According to PBEsol, Ba2LuAgO4 in P4/mmm, no. 123 (on the lattice of Ba2ScAgO4) has a lowest optical-branch frequency at the BZ center (negative for an imaginary mode) of -68.43 1/cm.